We ran r²SCAN on BeCdHgS$_{3}$ (space group P3m1, no. 156) and found that its m$_{h}$* (harmonic average over directions) is 0.412 m_0.

We ran LDA on AgCu$_{7}$ (space group P2/m, no. 10) and found that its DOS within ~0.4 eV of E$_{F}$ is 0.275 states/eV per atom.